Simulation summary

DFT-r2SCAN run on La3RuPd2 (Cmmm) finished: ε2^inter(0.5 eV) = 51, ε2^inter(0.75 eV) = 43, ε2^inter(1 eV) = 33, ε2^inter(1.25 eV) = 27, ε2^inter(1.5 eV) = 25, ε2^inter(2 eV) = 24
DFT-r2SCAN run on AgPdTe (F-43m) finished: ε2^inter(3 eV) = 12, ε2^inter(5 eV) = 6.5